Computed values

Crystal; Symmetry; Case; Functional; Result
WTi₂O₆ (tungsten titanium oxide); -; (101̄0)-oriented slab, film thickness ~13 Å, plane indexed on the ordered lattice, Mo replacing the outermost Ti atoms; LDA+U; "density of states within about 0.2 eV of the Fermi level 0.545 states/eV per atom; largest spin moment on one atom 0.002 μB"
monoclinic Mg₂Pd₃As₂ (magnesium palladium arsenide); C2/m; -; DFT-LDA; density of states within about 0.2 eV of the Fermi level 0.382 states/eV per atom